Calculations on the aqueous half-reaction [RuO4] + e⁻ ⇌ [RuO4]⁻ with r2SCAN-D4/SMD//B3LYP-D4 with 12 explicit outer waters (remark: the method's mean absolute error on like measurements is 0.30 V) yield a standard reduction potential vs SHE of 0.94 V.
Calculations on the aqueous [Co(OH)2(H2O)4]⁺/[Co(OH)2(H2O)4] redox couple with ωB97M-V/SMD//B3LYP-D4 with no outer waters and a literature proton hydration energy (remark: this method missed its lab check; the method's mean absolute error on like measurements is 0.49 V) yield a standard reduction potential vs SHE of 1.25 V.
Calculations on the aqueous half-reaction [Cu(C3H4N2)2(H2O)4]²⁺ + e⁻ ⇌ [Cu(C3H4N2)2]⁺ + 4 H2O (ligand, in any protonation state: pyrazole) with r2SCAN-D4/SMD//B3LYP-D4 with no outer waters and a literature proton hydration energy (remark: the same calculation in ωB97M-V/SMD missed its lab check; the method's mean absolute error on like measurements is 0.26 V) yield a standard reduction potential vs SHE of 0.60 V.
Calculations on the half-reaction [Ge(OH)3(H2O)2]⁺(aq) + 2 e⁻ → [Ge(OH)3]⁻(aq) + 2 H2O with r2SCAN-D4/SMD//B3LYP-D4 with 12 explicit outer waters (remark: the method's mean absolute error on like measurements is 0.30 V) yield a standard reduction potential vs SHE of -0.51 V.
Calculations on the aqueous half-reaction [Cu(C2H8N2)(H2O)3]²⁺ + e⁻ ⇌ [Cu(C2H8N2)(H2O)]⁺ + 2 H2O (ligand, in any protonation state: ethylenediamine) with r2SCAN-D4/SMD//B3LYP-D4 with 12 explicit outer waters (remark: the method's mean absolute error on like measurements is 0.30 V) yield a standard reduction potential vs SHE of -0.39 V.
With r2SCAN-D4/SMD//B3LYP-D4 with 12 explicit outer waters, we obtain for the aqueous half-reaction [Ce(C2O4)(H2O)6]²⁺ + e⁻ ⇌ [Ce(C2O4)(H2O)6]⁺ (ligand, in any protonation state: oxalate) (remark: the method's mean absolute error on like measurements is 0.30 V; Ce's f orbital was held fixed, which can move it by several kJ/mol) a standard reduction potential vs SHE of 0.64 V.
Calculations on the aqueous half-reaction [VO(OH)(H2O)4]²⁺ + H⁺ + e⁻ ⇌ [VO(H2O)5]²⁺ with r2SCAN-D4/SMD//B3LYP-D4 with 12 explicit outer waters (remark: the method's mean absolute error on like measurements is 0.30 V; a structure keeps a stray imaginary mode) yield a standard reduction potential vs SHE of 0.69 V.
With r2SCAN-D4/SMD//B3LYP-D4 with no outer waters and a literature proton hydration energy, we obtain for the aqueous half-reaction [Mn(NH3)2(H2O)4]³⁺ + e⁻ ⇌ [Mn(NH3)2(H2O)4]²⁺ (remark: the same calculation in ωB97M-V/SMD missed its lab check; the method's mean absolute error on like measurements is 0.26 V) a standard reduction potential vs SHE of 1.24 V.
Calculations on the aqueous half-reaction [Cu(CH3O3S)(H2O)5]⁺ + e⁻ ⇌ [Cu(CH3O3S)(H2O)3] + 2 H2O (ligand, in any protonation state: methanesulfonate) with r2SCAN-D4/SMD//B3LYP-D4 with 12 explicit outer waters (remark: the method's mean absolute error on like measurements is 0.30 V) yield a standard reduction potential vs SHE of -0.08 V.
With LC-ωPBE-D3(BJ)/SMD//B3LYP-D4 with no outer waters, we obtain for the aqueous half-reaction [TeO2(OH)4]²⁻ + 2 H⁺ + 2 e⁻ ⇌ [TeO2(OH)2]²⁻ + 2 H2O (remark: the same calculation in ωB97M-V/SMD missed its lab check; the method's mean absolute error on like measurements is 0.44 V) a standard reduction potential vs SHE of 0.85 V.
With PBE0-D3(BJ)/SMD//B3LYP-D4 with 12 explicit outer waters, we obtain for the aqueous half-reaction [VOF2(OH)(H2O)2] + e⁻ ⇌ [VOF2(OH)(H2O)]⁻ + H2O (remark: the method's mean absolute error on like measurements is 0.19 V; a species may have a lower form) a standard reduction potential vs SHE of 1.13 V.
With r2SCAN-D4/SMD//B3LYP-D4 with no outer waters, we obtain for the aqueous half-reaction [Pt(OH)6]²⁻ + 2 H⁺ + 2 e⁻ ⇌ [Pt(OH)4]²⁻ + 2 H2O (remark: the same calculation in ωB97M-V/SMD missed its lab check; the method's mean absolute error on like measurements is 0.26 V) a standard reduction potential vs SHE of 0.55 V.
Calculations on the aqueous half-reaction [CoCl4(H2O)2]⁻ + e⁻ ⇌ [CoCl4]²⁻ + 2 H2O with r2SCAN-D4/SMD//B3LYP-D4 with 12 explicit outer waters (remark: the method's mean absolute error on like measurements is 0.30 V; a closed shell was kept, though an open one is lower) yield a standard reduction potential vs SHE of 1.16 V.
With PBE0-D3(BJ)/SMD//B3LYP-D4 with 12 explicit outer waters, we obtain for the aqueous half-reaction [Ir(OH)6]²⁻ + H⁺ + e⁻ ⇌ [Ir(OH)5(H2O)]²⁻ (remark: the method's mean absolute error on like measurements is 0.19 V) a standard reduction potential vs SHE of 0.47 V.
Calculations on the aqueous half-reaction [MoF3(OH)(H2O)2] + H⁺ + e⁻ ⇌ [MoF3(H2O)3] with r2SCAN-D4/SMD//B3LYP-D4 with no outer waters (remark: the same calculation in ωB97M-V/SMD missed its lab check; the method's mean absolute error on like measurements is 0.26 V) yield a standard reduction potential vs SHE of -0.44 V.
Calculations on the aqueous half-reaction [Ru(OH)5(H2O)]⁻ + H⁺ + e⁻ ⇌ [Ru(OH)4(H2O)2]⁻ with LC-ωPBE-D3(BJ)/SMD//B3LYP-D4 with no outer waters (remark: the same calculation in ωB97M-V/SMD missed its lab check; the method's mean absolute error on like measurements is 0.44 V) yield a standard reduction potential vs SHE of 0.43 V.
Calculations on the aqueous half-reaction [Cu(H2PO4)(H2O)5]⁺ + e⁻ ⇌ [Cu(H2PO4)(H2O)3] + 2 H2O (ligand, in any protonation state: phosphate) with PBE0-D3(BJ)/SMD//B3LYP-D4 with no outer waters and a literature proton hydration energy (remark: the same calculation in ωB97M-V/SMD missed its lab check; the method's mean absolute error on like measurements is 0.38 V) yield a standard reduction potential vs SHE of 0.30 V.
Calculations on the aqueous half-reaction [Cu(OH)4]⁻ + H⁺ + e⁻ ⇌ [Cu(OH)3(H2O)]⁻ with LC-ωPBE-D3(BJ)/SMD//B3LYP-D4 with no outer waters (remark: the same calculation in ωB97M-V/SMD missed its lab check; the method's mean absolute error on like measurements is 0.44 V) yield a standard reduction potential vs SHE of 1.56 V.
Calculations on the aqueous half-reaction [Fe(NH2OH)(H2O)5]³⁺ + e⁻ ⇌ [Fe(NH2OH)(H2O)5]²⁺ (ligand, in any protonation state: hydroxylamine) with ωB97M-V/SMD//B3LYP-D4 with 12 explicit outer waters (remark: the method's mean absolute error on like measurements is 0.19 V) yield a standard reduction potential vs SHE of 1.02 V.
With ωB97M-V/SMD//B3LYP-D4 with 12 explicit outer waters, we obtain for the aqueous half-reaction [MoO2Cl(OH)(H2O)2] + H⁺ + e⁻ ⇌ [MoOCl(OH)2(H2O)2] (remark: the method's mean absolute error on like measurements is 0.19 V) a standard reduction potential vs SHE of 0.36 V.
With ωB97M-V/SMD//B3LYP-D4 with no outer waters and a literature proton hydration energy, we obtain for the aqueous half-reaction [MoCl5(H2O)] + e⁻ ⇌ [MoCl5(H2O)]⁻ (remark: this method missed its lab check; the method's mean absolute error on like measurements is 0.49 V) a standard reduction potential vs SHE of 2.03 V.
With r2SCAN-D4/SMD//B3LYP-D4 with 12 explicit outer waters, we obtain for the aqueous half-reaction [RuF2(OH)2(H2O)2] + H⁺ + e⁻ ⇌ [RuF2(OH)(H2O)3] (remark: the method's mean absolute error on like measurements is 0.30 V) a standard reduction potential vs SHE of 0.36 V.
Calculations on the aqueous half-reaction [Co(NH3)5(H2O)]³⁺ + e⁻ ⇌ [Co(NH3)5(H2O)]²⁺ with ωB97M-V/C-PCM//B3LYP-D4 with no outer waters and a literature proton hydration energy (remark: the same calculation in ωB97M-V/SMD missed its lab check) yield a standard reduction potential vs SHE of 1.29 V.
With ωB97M-V/SMD//B3LYP-D4 with 12 explicit outer waters, we obtain for the aqueous half-reaction [MoF5(H2O)] + e⁻ ⇌ [MoF5(H2O)]⁻ (remark: the method's mean absolute error on like measurements is 0.19 V) a standard reduction potential vs SHE of 1.12 V.
With PBE0-D3(BJ)/SMD//B3LYP-D4 with 12 explicit outer waters, we obtain for the aqueous half-reaction [CeO(H2O)6]²⁺ + 2 H2O + H⁺ + e⁻ ⇌ [Ce(OH)(H2O)8]²⁺ (remark: the method's mean absolute error on like measurements is 0.19 V) a standard reduction potential vs SHE of 1.47 V.
Calculations on the aqueous half-reaction [SnF4(H2O)2] + 2 e⁻ ⇌ [SnF4]²⁻ + 2 H2O with DLPNO-CCSD(T)/CBS//B3LYP-D4 plus ωB97M-V/SMD solvation with no outer waters and a literature proton hydration energy (remark: the same calculation in ωB97M-V/SMD missed its lab check; the method's mean absolute error on like measurements is 0.29 V) yield a standard reduction potential vs SHE of -0.32 V.
Calculations on the aqueous half-reaction [Cu(C2H3O2)2(H2O)3] + e⁻ ⇌ [Cu(C2H3O2)2]⁻ + 3 H2O (ligand, in any protonation state: acetate) with ωB97M-V/C-PCM//B3LYP-D4 with no outer waters and a literature proton hydration energy (remark: the same calculation in ωB97M-V/SMD missed its lab check) yield a standard reduction potential vs SHE of 0.32 V.
Calculations on the aqueous half-reaction [Ce(C2H5NO2)(OH)(H2O)5]³⁺ + H2O + e⁻ ⇌ [Ce(C2H4NO2)(H2O)7]²⁺ (ligand, in any protonation state: glycinate) with r2SCAN-D4/SMD//B3LYP-D4 with no outer waters and a literature proton hydration energy (remark: the same calculation in ωB97M-V/SMD missed its lab check; the method's mean absolute error on like measurements is 0.26 V; Ce's f orbital was held fixed, which can move it by several kJ/mol) yield a standard reduction potential vs SHE of 0.66 V.
With ωB97M-V/C-PCM//B3LYP-D4 with no outer waters and a literature proton hydration energy, we obtain for the aqueous half-reaction [Co(H2O2)(O2)(H2O)4]⁺ + e⁻ ⇌ [Co(HO2)2(H2O)3] + H2O (ligand, in any protonation state: peroxide) (remark: the same calculation in ωB97M-V/SMD missed its lab check; a ligand is largely a radical, so the oxidation state is only formal) a standard reduction potential vs SHE of 0.64 V.
With PBE0-D3(BJ)/SMD//B3LYP-D4 with 12 explicit outer waters, we obtain for the aqueous half-reaction [MoO(OH)2(H2O)3]⁺ + e⁻ ⇌ [Mo(OH)4(H2O)2] (remark: the method's mean absolute error on like measurements is 0.19 V) a standard reduction potential vs SHE of -0.38 V.
Calculations on the aqueous half-reaction [Cu(CHN4)(H2O)4]⁺ + e⁻ ⇌ [Cu(CHN4)(H2O)2] + 2 H2O (ligand, in any protonation state: tetrazolate) with ωB97M-V/SMD//B3LYP-D4 with no outer waters and a literature proton hydration energy (remark: this method missed its lab check; the method's mean absolute error on like measurements is 0.49 V; a structure keeps a stray imaginary mode) yield a standard reduction potential vs SHE of 0.72 V.
Calculations on the aqueous half-reaction [Ce(OH)(H2O)7]³⁺ + H⁺ + e⁻ ⇌ [Ce(H2O)8]³⁺ with ωB97M-V/SMD//B3LYP-D4 with 12 explicit outer waters (remark: the method's mean absolute error on like measurements is 0.19 V) yield a standard reduction potential vs SHE of 2.10 V.